At the r2SCAN meta-GGA level, 3C-SiC:Tl (F-43m, [Tl] = 1.5×10²¹ cm⁻³, 3.12% of C sites) (periodic neutral impurities, r2SCAN lattice of the undoped host, spin-orbit coupling neglected) (remark: not checked against measurements) shows a calculated mean energy of the majority-spin Tl p level in the gap (above the valence band edge) of 1.57 eV, a calculated bottom of the majority-spin Tl p level in the gap (above the valence band edge) of 1.19 eV, a calculated top of the majority-spin Tl p level in the gap (above the valence band edge) of 1.87 eV, a filling of the majority-spin Tl p level in the gap of 100 % and a share on Tl of the majority-spin Tl p level in the gap of 30 %.